Simulation summary

Compound & Symmetry & Case & Functional & Remark & Result & measured \\
\hline
cubic Fe$_{3}$N$_{4}$ & Fd$\bar{3}$m, cubic & - & AM05+U & doubtful & cell volume per atom 9.7 A^3/atom & - \\
tetragonal Sn$_{2}$Fe$_{3}$Mn$_{3}$N$_{2}$ & P$\bar{4}$m2, tetragonal & - & DFT (r2SCAN) & - & DOS within ~0.2 eV of E$_{F}$ 0.799 states/eV per atom; electron spin polarization in an energy window around E$_{F}$ -32.30 %; largest atomic spin magnetic moment 3.110 μ_B & - \\
monoclinic NiPdCo$_{6}$ & Pm, monoclinic & biaxially strained by -3% in the (001) plane & DFT-PBEsol & doubtful & strain energy per atom 34.25 meV atom⁻¹ & - \\
cuprite (cuprous oxide) & - & biaxially strained by +2.4% in the (111) plane & rigid-ion Morse (force field) & - & lowest optical-branch frequency at the BZ center (negative for an imaginary mode) 23.40 cm-1 & - \\
tetragonal cadmium gallium telluride & I$\bar{4}$, tetragonal & cell parameters taken from CdIn$_{2}$Te$_{4}$ & DFT-PBE & - & lowest optical-branch frequency at the BZ center (negative for an imaginary mode) 49.00 cm-1 & - \\
monoclinic NiMn$_{4}$Li$_{3}$O$_{8}$ & C2/m, monoclinic & - & DFT (r2SCAN) & - & calculated E$_{CBM}$ − E$_{VBM}$ over the mesh k-points only (may exceed the true E$_{g}$, taken as 0 if below 0.1 eV) 0.00 eV & - \\
PbO & - & sheet, +0.5% uniaxial strain along a shortest lattice vector & PBE+D3(BJ) & - & electron affinity χ 2.04 eV & - \\
Ga3As2Sb & I-4m2 & - & PBE0 & - & calculated minimum direct band gap 1.483 eV & - \\
monoclinic HfVS$_{4}$ & P2/m, monoclinic & - & PBE+D3(BJ) & - & DOS within ~0.2 eV of E$_{F}$ 0.457 states/eV per atom; electron spin polarization in an energy window around E$_{F}$ 85.18 %; largest atomic spin magnetic moment 0.944 μ_B & - \\
trigonal Ti$_{2}$ZrN$_{3}$ & P$\bar{3}$m1, trigonal & biaxially strained by +1.5% in the (10$\bar{1}$0) plane & DFT-PBEsol & - & length of lattice vector c 7.603 Å; density ρ 6.126 g cm⁻³; average distance from each atom to its closest neighbor 2.145 Å; shortest N–neighbor distance in the first coordination shell 2.124 Å; longest N–neighbour distance in the first coordination sphere 2.261 Å; lattice strain Δd/d$_{0}$ of the (10$\bar{1}$0) planes -0.999 % & - \\
Zn2SeS & P3m1 & P3m1 order with 38% unlike pairs & HSE06@PBE & - & calculated energy gap 2.54 eV & - \\
15R-SiC & R3m & - & DFT-PBEsol & - & calculated minimum direct band gap 3.144 eV & SiC (cubic, F-43m): smallest direct gap = 6.0 eV (300 K) \\